- Si dangling bond (backed by three O) with added O near the interface of SiO2 on Si(001), 3.1 Å into the a-SiO₂ from interface 1: DFT-HSE06 (remark: one site in one model; shallow levels aren't counted; a lower structure may be missing; the defect moves or rebonds away from this site) q for all E_F within the Si band gap -1 e